CdCsHoTe3 [Cmcm] by r2SCAN+rVV10 → energy spacing of the two uppermost valence bands 0.05 eV